non-crystalline HfO2 with 6.7 surface OH groups per square nanometer, reaction O-H* + Hf(MeCp)2Me(OMe) → O-Hf(MeCp)2(OMe)* + CH4 (Hf(MeCp)2Me(OMe) = methoxo(methyl)bis(methylcyclopentadienyl)hafnium) at a full inhibitor layer of ethanol (bound by EtOH + OH* → C2H5O* + H2O; 5.9 per nm²), 1.19 nm² cell
functional: optB88-vdW//r2SCAN+rVV10
remark: not checked against measurements; a higher saddle may lie on the way; a surface atom is drawn up, over an unknown barrier; an unconfirmed saddle; one patch of a glass that a learned potential made
transition-state energy referenced to the reactants at infinite separation: 2.23 eV
Ea from the adsorbed state: 3.37 eV
increase in TS energy caused by the inhibitor, relative to the uninhibited surface, each at its best site: 2.88 eV

TiN(111) terminated by a full O overlayer where the next N plane would sit, with one H per three O, Mo(C6H6)2 adsorbed, 0.93 nm² cell
functional: transition-state theory on rev-vdW-DF2//r2SCAN+rVV10
remark: not checked against measurements; a structure isn't fully relaxed
kB T² d ln k_des/dT for molecular desorption at 250 °C: 0.76 eV
lg(k_des/s⁻¹), molecular desorption, T = 150 °C: 7.5
lg(k_des/s⁻¹), molecular desorption, T = 250 °C: 9.2
lg(k_des/s⁻¹), molecular desorption, T = 350 °C: 10.4
lg(k_des/s⁻¹), molecular desorption, T = 450 °C: 11.2

non-crystalline SiO2 with 4.1 surface OH groups per square nanometer, bis(ethylcyclopentadienyl)ruthenium adsorbed on a full inhibitor layer of phenylphosphonic acid (bound by PhPO3H2 + OH* → PC6H6O3* + H2O; 3.4 per nm²), 1.45 nm² cell, gas at 10 Pa
functional: transition-state theory on r2SCAN+rVV10
remark: not checked against measurements; one patch of a glass that a learned potential made; the slab has a lower form; with estimated vibrations
log₁₀ of the equilibrium fractional surface coverage of the undissociated molecule at 250 °C, reactions excluded: -8.6

bare Ru(0001) slab, reaction Ru(dmpd)2 → C14H21Ru* + H* (by C-H scission; Ru(dmpd)2 = bis(2,4-dimethylpentadienyl)ruthenium) at a full inhibitor layer of (dimethylamino)trimethylsilane (bound by SiMe3(NMe2) → SiC5H14N* + ½ H2; 1.9 per nm²), 1.57 nm² cell, gas at 10 Pa
functional: transition-state theory on rev-vdW-DF2//r2SCAN+rVV10
remark: not checked against measurements; an unconfirmed saddle; the inhibitors move aside, over an unknown barrier; with estimated vibrations
Arrhenius activation energy of the reaction from the adsorbed state at 250 °C: 1.25 eV
log10 of the rate constant from the adsorbed state in s⁻¹ at 250 °C: 0.4

bare W(110) slab, reaction C9H13O3Si* + H2O → SiPh(OMe)3 + OH* at a full inhibitor layer of trimethoxy(phenyl)silane (bound by SiPh(OMe)3 → SiC9H13O3* + ½ H2; 1.3 per nm²), 1.48 nm² cell
functional: r2SCAN+rVV10
remark: this method missed its lab check on layers' densities and losses; a higher saddle may lie on the way; crowded by its periodic images; some of the layer's molecules broke further as it was packed
transition-state energy referenced to the reactants at infinite separation: -0.04 eV

bare Cu(111) slab, reaction HfCp(NMe2)3 → C11H22HfN3* + H* (by C-H scission; HfCp(NMe2)3 = (cyclopentadienyl)tris(dimethylamido)hafnium) at a full inhibitor layer of (dimethylamino)dimethyl(octyl)silane (bound by SiMe2(nOct)(NMe2) → SiC12H28N* + ½ H2; 1.3 per nm²), 1.48 nm² cell, gas at 10 Pa
functional: transition-state theory on optB88-vdW//r2SCAN+rVV10
remark: not checked against measurements; a product has no bond to the surface, and might desorb; the inhibitors move aside, over an unknown barrier; with estimated vibrations
lg(k_rev/s⁻¹), T = 250 °C: 9.9